Calculated properties

Q: What does r2SCAN+rVV10 give for the band of the antisymmetric Si-O stretch of O bonded to two Si (one mode per cell) at the reacting site after the step O-H* + SiH2I2 → O-SiH2I* + HI on amorphous SiO₂ surface carrying 4.1 × 10¹⁴ OH/cm² (in-plane cell area of 1.5 nm²) (remark: not checked against measurements; one small patch, and a learned potential made the glass; the product may have lower forms)?
A: The infrared intensity (per cell, field normal to the surface) is 130 km/mol.

Q: What does PBEsol give for the band of the skeletal bend at N bonded to two C and Hf (mixed with the skeletal bend at Hf bonded to three N and O; 2 modes per cell) at the reacting site after the step O-H* + Hf(NEtMe)4 → O-Hf(NEtMe)3* + HNEtMe on Si(100)-(2×1), with one OH and one H on each dimer, and every OH on the same side of the row (1.2 nm² cell) (remark: not checked against measurements; the product may have lower forms)?
A: The infrared intensity (per cell, field normal to the surface) is 16 km/mol.